1. Ag4Cd2SiGeS4Se4 (space group Amm2): PET-OMat-S (machine-learned potential) energy of mixing from Ag2CdSiS2Se2 and Ag2CdGeS2Se2 in the Fmm2 structure 0.687 meV/atom